Computed values

formula, symmetry, case, functional, result, measured
TeSe, No. 152, -, r2SCAN+rVV10, density 5.66 g/cm³; energy above competing phases 0 meV/atom; cohesive energy 2.62 eV/atom, -
ScSnO, P4/nmm, -, DFT-PBEsol, density 5.83 g/cm³; energy above competing phases 77 meV/atom; states at Fermi level 0.25 per eV per atom, -
Sm, No. 229, NSP calculation, DFT (r2SCAN), density 7.28 g/cm³; states at Fermi level 2.501 per eV per atom, "Sm (trigonal, R-3m): density 7.54 g/cm³ (298 K)"
Sc32OsSb31, No. 229, -, DFT-PBEsol, density 6.19 g/cm³; energy above competing phases 328 meV/atom; states at Fermi level 1.10 per eV per atom, -
HfTe3, P21/m, -, rev-vdW-DF2, density 8.10 g/cm³; energy above competing phases -6 meV/atom; states at Fermi level 0.33 per eV per atom, -
K2MgGeTe4, No. 121, -, r2SCAN+rVV10, density 4.36 g/cm³; energy above competing phases -28 meV/atom; cohesive energy 3.06 eV/atom, -
ZnMnTeO6, No. 163, -, DFT (r2SCAN), density 5.93 g/cm³; energy above competing phases -10 meV/atom; cohesive energy 4.18 eV/atom, -
SnGe2As3, No. 164, -, r2SCAN+rVV10, density 6.57 g/cm³; energy above competing phases 130 meV/atom; cohesive energy 3.40 eV/atom; states at Fermi level 0.29 per eV per atom, -
La8Sc7RhO24, No. 2, -, hybrid DFT (HSE06), density 6.06 g/cm³; energy above competing phases 1 meV/atom, -
Na2GeSe3, No. 14, -, DFT (r2SCAN), density 3.67 g/cm³; energy above competing phases -6 meV/atom; cohesive energy 3.17 eV/atom, "Na2GeSe3 (monoclinic, second modification): density 3.76 g/cm³ (experimental density)"
Ce2ZrN3, No. 71, -, DFT (r2SCAN), density 7.83 g/cm³; energy above competing phases 51 meV/atom; cohesive energy 6.42 eV/atom; states at Fermi level 0.71 per eV per atom, -
Tl2PbZrSe4, No. 15, -, DFT (r2SCAN), density 7.38 g/cm³; energy above competing phases -10 meV/atom; cohesive energy 3.82 eV/atom, -
Sc2PbP, No. 166, -, r2SCAN+rVV10, density 6.19 g/cm³; energy above competing phases -4 meV/atom; cohesive energy 4.91 eV/atom; states at Fermi level 0.35 per eV per atom, -
Ag2ZrTeO6, No. 148, -, DFT (r2SCAN), density 7.16 g/cm³; energy above competing phases 2 meV/atom; cohesive energy 4.67 eV/atom, -
epsilon-NiIn, P6/mmm, -, DFT (r2SCAN), density 8.46 g/cm³; energy above competing phases -33 meV/atom; cohesive energy 3.75 eV/atom; states at Fermi level 0.42 per eV per atom, -
HgGeSb2, No. 122, -, r2SCAN+rVV10, density 6.92 g/cm³; energy above competing phases 97 meV/atom; cohesive energy 2.50 eV/atom; states at Fermi level 0.02 per eV per atom, -
Nb3B4, No. 71, -, DFT (r2SCAN), density 7.30 g/cm³; energy above competing phases -6 meV/atom; cohesive energy 7.13 eV/atom; states at Fermi level 0.28 per eV per atom, density 7.3 g/cm³
Na4WO5, P-1, -, r2SCAN+rVV10, density 5.05 g/cm³; energy above competing phases -143 meV/atom; cohesive energy 4.92 eV/atom, -
NiPt2Zn, No. 65, -, DFT (r2SCAN), density 15.70 g/cm³; energy above competing phases 6 meV/atom; cohesive energy 4.75 eV/atom; states at Fermi level 0.56 per eV per atom, -
Ti4NbC4N, No. 12, -, DFT (r2SCAN), density 5.62 g/cm³; cohesive energy 7.18 eV/atom; states at Fermi level 0.279 per eV per atom, -
pyrochlore Ca2Ta2O7, -, -, r2SCAN+rVV10, density 6.54 g/cm³; energy above competing phases 16 meV/atom; cohesive energy 7.09 eV/atom, -
HfW31, No. 225, -, DFT (r2SCAN), density 19.05 g/cm³; energy above competing phases 10 meV/atom; cohesive energy 7.92 eV/atom; states at Fermi level 0.32 per eV per atom, -
CuAl2-type Zr2Rh, -, -, DFT (r2SCAN), density 7.95 g/cm³; energy above competing phases 7 meV/atom; cohesive energy 6.19 eV/atom; states at Fermi level 1.35 per eV per atom, -
CsBaFe4As4, No. 123, -, DFT (r2SCAN), density 5.75 g/cm³; energy above competing phases 25 meV/atom; cohesive energy 3.81 eV/atom; states at Fermi level 0.58 per eV per atom, -